First-principles data

KCd2InTe2Se2 in Fmm2 by r2SCAN meta-GGA (remark: doubtful: the cell and its end members may not have kept one structure) => energy of mixing from KCd2InSe4 and KCd2InTe4 in the I-42m structure -7.242 meV/atom